Calculated properties

[HSE06] Fe6Ga2N [P4/mmm]: theoretical band gap = 0.00 eV
[r2SCAN] Cs2TaI6 [P-3m1]: density of electronic states g(E) within roughly 0.2 eV on either side of the Fermi level = 1.030 states/eV per atom
[MACE-MPA-0 (machine-learned potential)] MgAu4Sb2 [P4_2/mnm]: frequency of the lowest Γ-point optical mode (negative values denote imaginary frequencies) = -77.09 cm^-1
[PET-OMat-S (machine-learned potential)] Sn3Ge5 [P-43m]: frequency of the lowest Γ-point optical mode (negative values denote imaginary frequencies) = 45.06 cm^-1